Calculated properties

| compound | system | method | remark | result |
|---|---|---|---|---|
| surface reaction (CH₃)₂NNH₂(ads) → N(CH₃)₂(ads) + NH₂(ads) on C₂H₅-covered Ru(0001) (4.9 C₂H₅ per nm²) | periodic surface cell of 1.02 square nanometres | harmonic transition-state theory on optB88-vdW//rev-vdW-DF2 | the same calculation in rev-vdW-DF2 missed its lab check on clean surfaces' barriers; the layer has a lower arrangement that the search missed; the barrier may be too high, as the path starts above the reactants' lowest state; the search may have missed a lower arrangement of the layer; any barrier to entering the layer is left out; may be too fast, as any rise to the separated fragments isn't counted | log10 of the reactive uptake coefficient at 300 °C, excluding site blocking by the layer -1.9 |
| polar orthorhombic (Pca21) ZrO2 with Ca on 6.25% of the cation sites and Mo on 6.25% of the cation sites | stress-free, one quasi-random Zr28Ca2Mo2O64 cell | GGA-PBEsol | not checked against measurements | cell length a 5.260 angstrom; cell parameter b 5.057 angstrom; c 5.082 angstrom |